Computed values

AlGeO3 (space group P-31m) was studied in r2SCAN's harmonic phonons, and in part a learned potential's expansion of a structure that it relaxed and DFT didn't, where its band gap shift due to zero-point motion, with phonons from r2SCAN equals -564 meV, its ΔEg(300 K) vs. the clamped-nuclei gap (r²SCAN phonons) equals -669 meV and its temperature coefficient of the bandgap dE_g/dT around 300 K using r2SCAN phonons equals -0.726 meV/K.
Within r2SCAN's harmonic phonons, and in part a learned potential's expansion of a structure that it relaxed and DFT didn't, BeP4Si2Zn (space group I-4) is found to have a band gap shift due to zero-point motion, with phonons from r2SCAN of -71 meV, a ΔEg(300 K) vs. the clamped-nuclei gap (r²SCAN phonons) of -117 meV and a temperature coefficient of the bandgap dE_g/dT around 300 K using r2SCAN phonons of -0.254 meV/K.
Within r2SCAN's harmonic phonons, and in part a learned potential's expansion of a structure that it relaxed and DFT didn't, O4PbZr (space group Cmmm) is found to have a band gap shift due to zero-point motion, with phonons from r2SCAN of -336 meV, a ΔEg(300 K) vs. the clamped-nuclei gap (r²SCAN phonons) of -394 meV and a temperature coefficient of the bandgap dE_g/dT around 300 K using r2SCAN phonons of -0.415 meV/K.
chalcopyrite zinc tin phosphide (space group I-42d) was studied in r2SCAN's harmonic phonons, and in part a learned potential's expansion of a structure that it relaxed and DFT didn't, where its band gap shift due to zero-point motion, with phonons from r2SCAN equals -75 meV, its ΔEg(300 K) vs. the clamped-nuclei gap (r²SCAN phonons) equals -151 meV and its temperature coefficient of the bandgap dE_g/dT around 300 K using r2SCAN phonons equals -0.385 meV/K.